Calculated properties

Task: estimate the CAM-B3LYP result for a neutral Se-on-Sb antisite (Se<sub>Sb</sub>) in β-KP<sub>2</sub>SbSe<sub>6</sub> (periodic cell with 40 atoms).
Answer: calculated gap between filled and empty levels 3.615 eV, net spin moment of the cell 1 μB and largest spin moment on one atom 0.315 μB

Task: estimate the DFT (LDA) result for a neutral Zn vacancy (site 1 of 4) in Zn4S3Te (R3m) (32-atom cell) (remark: doubtful).
Answer: net spin moment of the cell 0.000 μB